Computed values

tetragonal ordered Hg₀.₅Zn₀.₅Se [I4̄2d, tetragonal] by r2SCAN+rVV10 => compression modulus 60 GPa